Compound  Space group  Method  Remark  Result
Fm-3m TiN(100) on 4H SiC(10-10)  -  r2SCAN+rVV10  this method failed a lab check: work of separation  separation work 1.90 J/m^2
film of cubic SrS (100) on rhombohedral Sb₂Te₃ (0001)  -  r2SCAN+rVV10  -  separation work 0.320 J/m^2; shortest film–substrate distance 3.50 Å; interfacial dipole shift -0.371 eV
Fddd TiGe2(111) on Fm-3m BaO(100)  -  r2SCAN+rVV10  this method failed a lab check: work of separation  separation work 0.881 J/m^2
P212121 ZnO2H2(010) on P63/mmc WS2(0001)  -  r2SCAN+rVV10 with HSE06 band edges  -  VBM of ZnO₂H₂ relative to WS₂ -2.05 eV; CBM of ZnO₂H₂ relative to WS₂ 1.37 eV
Pmna PdP2O6(010) on Fm-3m PbS(100)  -  r2SCAN+rVV10  -  shortest film–substrate distance 2.48 Å
Zn on SiGe(001)  -  DFT (r2SCAN)  -  energy per unit interface area 0.821 J/m^2
film of B1 KF (100) on triclinic HfZrO₄ (001) [baddeleyite (001)]  -  r2SCAN+rVV10  -  separation work 0.993 J/m^2; shortest film–substrate distance 2.16 Å; interfacial dipole shift -2.89 eV
cubic NaBr (100)/TiO₂ (100) [P4₂/mnm] interface  -  r2SCAN+rVV10 with HSE06 band edges  -  VBM of NaBr relative to TiO₂ 1.73 eV; CBM of NaBr relative to TiO₂ 3.69 eV
film of cubic SrO (100) on monoclinic In₂Ge₂O₇ (010)  -  r2SCAN+rVV10  -  separation work 1.34 J/m^2; shortest film–substrate distance 2.07 Å; interfacial dipole shift -1.67 eV
film of hexagonal YSi₂ (10-11) on A15 Nb₃Au (100)  -  r2SCAN+rVV10  -  separation work 3.24 J/m^2; shortest film–substrate distance 2.43 Å; contact potential difference Φ(YSi₂) − Φ(Nb₃Au) -0.422 eV
Ga₀.₄₃₇₅In₀.₅₆₂₅As–In₀.₂₅Al₀.₇₅As₀.₅Sb₀.₅ heterointerface, (001) orientation, at the in-plane lattice constant of In₀.₆₂₅Al₀.₃₇₅As  -  HSE06+SOC  -  CBM of In0.25Al0.75As0.5Sb0.5 relative to Ga0.4375In0.5625As 1.06 eV; VBM of Ga0.4375In0.5625As relative to In0.25Al0.75As0.5Sb0.5 -0.0817 eV; theoretical band gap Eg of Ga0.4375In0.5625As 0.540 eV; theoretical band gap Eg of In₀.₂₅Al₀.₇₅As₀.₅Sb₀.₅ 1.52 eV
LaIrSiO  P4/nmm, No. 129  DFT (r2SCAN)  -  shear modulus 55 GPa; E-modulus 140 GPa
SrPSe₃ in bilayer form  -  r2SCAN+rVV10  this method failed a lab check: work of separation  interfacial work of separation 0.227 J/m^2
vertical WSSe/HfSeS heterostructure of monolayers  -  HSE06 with r2SCAN's spin-orbit shift  -  theoretical band gap Eg of HfSeS 1.41 eV; theoretical band gap Eg of WSSe 1.90 eV
Fm-3m NaCl(100) on Fm-3m LiF(100)  -  r2SCAN+rVV10 with HSE06 band edges  -  VBM of NaCl relative to LiF 2.48 eV; CBM of NaCl relative to LiF -2.69 eV
face-centered cubic Au (111)/monoclinic YNbO₄ (010) interface  -  r2SCAN+rVV10 with HSE06 band edges  this method failed a lab check: a barrier's change between two metals on one substrate  φBn 1.47 eV; φBp 3.71 eV
film of tetragonal CuAlS₂ (110) on cubic BeSe (110)  -  r2SCAN+rVV10  -  separation work 1.44 J/m^2; shortest film–substrate distance 2.06 Å; interfacial dipole shift 0.0715 eV
Li₄TeO₅  I4/m, No. 87  DFT (r2SCAN)  -  theoretical smallest direct gap 3.83 eV
CaPdO₃  Pnma, No. 62  hybrid DFT (HSE06)  -  theoretical smallest direct gap 1.70 eV
film of monoclinic AlNbO₄ (110) on cubic La₂Hf₂O₇ (110)  -  r2SCAN+rVV10  -  separation work 1.15 J/m^2; shortest film–substrate distance 1.85 Å; interfacial dipole shift 1.12 eV
Cmcm Hf3AlN(010) on Fm-3m CaO(100)  -  r2SCAN+rVV10  this method failed a lab check: work of separation  separation work 1.71 J/m^2
film of orthorhombic PtGe (001) on fcc Cu (111), lattice match 2  -  r2SCAN+rVV10  -  separation work 2.56 J/m^2; shortest film–substrate distance 2.29 Å; contact potential difference Φ(PtGe) − Φ(Cu) -0.147 eV
film of face-centered cubic Pt (100) on trigonal Sm₂O₂S (0001), lattice match 2  -  r2SCAN+rVV10  -  shortest film–substrate distance 2.14 Å; interfacial dipole shift 1.91 eV
film of cubic NaF (100) on rhombohedral ZnPdF₆ (12-32)  -  r2SCAN+rVV10  -  separation work 0.465 J/m^2; shortest film–substrate distance 1.89 Å; interfacial dipole shift -2.11 eV
face-centered cubic Al (111)/rhombohedral CdCl₂ (0001) interface  -  r2SCAN+rVV10 with HSE06 band edges  this method failed a lab check: a barrier's change between two metals on one substrate  φBn 0.193 eV; φBp 4.67 eV
Pbcm PbO(100) on P63/mmc BaNiO3(10-10)  -  r2SCAN+rVV10  -  separation work 0.424 J/m^2; shortest film–substrate distance 2.86 Å; interfacial dipole shift 0.722 eV
film of rutile-type RuO₂ (110) on ε-GaSe (0001)  -  r2SCAN+rVV10  this method failed a lab check: work of separation  separation work 0.339 J/m^2
orthorhombic TiGe₂ (001)/hexagonal CdS (0001)A interface  -  r2SCAN+rVV10 with HSE06 band edges  this method failed a lab check: a barrier's change between two metals on one substrate  φBn 0.194 eV; φBp 2.00 eV
4H-SiC with an a-AlO₀.₆N₀.₆ overlayer  -  r2SCAN with hybrid band edges  a learned potential made the glass  valence-edge offset (hole barrier) 1.22 eV
film of hexagonal Sc₅Si₃ (10-10) on orthorhombic NiFe₂O₄ (100) [spinel (110)]  -  r2SCAN+rVV10  -  shortest film–substrate distance 1.97 Å; interfacial dipole shift -1.99 eV
film of cubic LaRu₂ (100) on hexagonal GaN (11-20)  -  r2SCAN+rVV10  this method failed a lab check: work of separation  separation work 2.88 J/m^2
film of hexagonal Hf (10-11) on orthorhombic SrHfO₃ (001)  -  r2SCAN+rVV10  -  shortest film–substrate distance 2.12 Å; interfacial dipole shift 1.67 eV